{"formula": "reduced-density amorphous InGaZnO4 (ρ = 4.75 g cm⁻³)", "case": "O atom (bonded to 1 Ga and 2 Zn; 3.51 Å from the defect) at an O vacancy holding one H (charge +1; as H on metal; the missing O was bonded to 1 Ga and 2 Zn; nearest metals Ga at 1.8 Å, Zn at 2.1 Å, Zn at 2.8 Å, In at 3.1 Å and Ga at 3.7 Å)", "xc": "r2SCAN", "remark": "such values missed their lab check; a learned potential made the glass", "¹⁷O quadrupole coupling constant (C_Q) [MHz]": 4.57, "asymmetry parameter of the nuclear quadrupole interaction": 0.68}